First-principles data

TiTa2NbC4 (P2/m), neutral Ti vacancy, 32-atom cell by GGA-PBEsol => electronic density of states near the Fermi level (within about 0.4 eV) 0.284 states/eV per atom
NbAl (Cmmm), Zn_Al (site 2 of 2), 8.33% Zn substitution by vdW-DF-C09 => electronic density of states near the Fermi level (within about 0.4 eV) 0.539 states/eV per atom